Calculated properties

Calculations on the reaction GeFBr2(g) → GeBr2(g) + F(g) with PBE0-D3(BJ)//ωB97X-D3(BJ) (remark: not checked against measurements) yield a D_0 of 3.23 eV. Calculations on bond scission in a free ScH2(NH2) molecule to form ScH2 and NH2 with PBE0-D3(BJ)//ωB97X-D3(BJ) (remark: not checked against measurements) yield a D_0 of 4.26 eV. With PBE0-D3(BJ)//ωB97X-D3(BJ), we obtain for the gas-phase dissociation ZnMe(nPr) → Zn(nPr) + CH3 (remark: not checked against measurements) a D_0 of 2.97 eV. With r2SCAN-D4//ωB97X-D3(BJ), we obtain for bond scission in a free FeF2(CO)2 molecule to form FeF2(CO) and CO (remark: not checked against measurements) a D_0 of 0.72 eV. With r2SCAN-D4//ωB97X-D3(BJ), we obtain for the gas-phase dissociation Al(CH2Ph)Cl2 → AlCl2 + CH2Ph (remark: not checked against measurements) a D_0 of 2.71 eV. With CCSD(T)//ωB97X-D3(BJ), we obtain for the gas-phase dissociation CrF4 → CrF3 + F (remark: not checked against measurements; some of this molecule's thresholds have a large triples correction) a D_0 of 3.79 eV. With B2GP-PLYP-D3(BJ)//ωB97X-D3(BJ), we obtain for the reaction SbClBr2(g) → SbClBr(g) + Br(g) (remark: not checked against measurements) a D_0 of 2.76 eV. With ωB97M-V//ωB97X-D3(BJ), we obtain for the gas-phase dissociation CdMe → Cd + CH3 (remark: not checked against measurements) a D_0 of 0.47 eV. Calculations on the gas-phase dissociation SiH2(SMe) → SiH(SMe) + H with B2GP-PLYP-D3(BJ)//ωB97X-D3(BJ) (remark: not checked against measurements) yield a D_0 of 2.22 eV. Calculations on the gas-phase dissociation GeClBr2 → GeClBr + Br with ωB97M-V//ωB97X-D3(BJ) (remark: not checked against measurements) yield a D_0 of 1.32 eV. Calculations on the reaction MnBr(CO)2(g) → Mn(CO)2(g) + Br(g) with CCSD(T)//ωB97X-D3(BJ) (remark: not checked against measurements; spin-contaminated) yield a D_0 of 3.71 eV. With B2GP-PLYP-D3(BJ)//ωB97X-D3(BJ), we obtain for the reaction RhF(g) → Rh(g) + F(g) (remark: not checked against measurements; a ground state's spin is unsure; an atom's spin-orbit lowering may be too small) a D_0 of 3.91 eV. With ωB97M-V//ωB97X-D3(BJ), we obtain for the gas-phase dissociation AlMeF2 → AlMeF + F (remark: not checked against measurements) a D_0 of 6.83 eV. With r2SCAN-D4//ωB97X-D3(BJ), we obtain for the reaction WF2(OH)(g) → WF(OH)(g) + F(g) (remark: not checked against measurements; a ground state's spin is unsure) a D_0 of 5.81 eV. Calculations on the gas-phase dissociation PEt → P + C2H5 with B2GP-PLYP-D3(BJ)//ωB97X-D3(BJ) (remark: not checked against measurements) yield a D_0 of 2.54 eV. With PBE0-D3(BJ)//ωB97X-D3(BJ), we obtain for the gas-phase dissociation GeH3(iBu) → GeH3 + iBu (remark: not checked against measurements) a D_0 of 3.10 eV.